crystal, case, method, remark, result
bare Pt(111), "one impact of a neutral 14.3 eV Xe atom, incident at 45° from the normal, on a line that passes 1.31 Å from Pt at the top and 1.61 Å from Pt at the top, slab at 0 K, depths below the host's highest atom, negative above it", r2SCAN molecular dynamics, "one trajectory, not a mean", kinetic energy of the target slab 90.4 fs into the simulation 0.99 eV; kinetic energy of the target slab 94.1 fs into the simulation 1.51 eV; kinetic energy of the target slab 131.2 fs into the simulation 3.58 eV; kinetic energy of the target slab 188.6 fs into the simulation 2.38 eV; kinetic energy of the target slab 245.5 fs into the simulation 1.83 eV; kinetic energy of the target slab 283.6 fs into the simulation 2.25 eV
Br-Si(100)(2×1) with one Si-Br bond on each dimer atom, "one impact of a neutral 50 eV Ar atom, incident at 75° from the normal, on a line that passes 1.68 Å from Br 2.1 Å above the top and 0.29 Å from Br 2.1 Å above the top, slab at 0 K, depths below the host's highest atom, negative above it", r2SCAN molecular dynamics, "one trajectory, not a mean", kinetic energy of the target slab 0.8 fs into the simulation 0.00 eV; kinetic energy of the target slab 5 fs into the simulation 0.00 eV; kinetic energy of the target slab 9.2 fs into the simulation 0.00 eV; kinetic energy of the target slab 13.4 fs into the simulation 0.00 eV; kinetic energy of the target slab 17.6 fs into the simulation 0.00 eV; kinetic energy of the target slab 21.7 fs into the simulation 0.00 eV
uncovered W(110) substrate, "one impact of a neutral 35 eV Ar atom, normal incidence, impact parameters 0.87 Å to top-layer W and 0.84 Å to W at depth 2.1 Å, slab at 0 K, depth measured from the topmost host atom, positive inward", r2SCAN molecular dynamics, "one trajectory, not a mean", kinetic energy of the target slab 128.1 fs into the simulation 4.12 eV; kinetic energy of the target slab 338.1 fs into the simulation 3.55 eV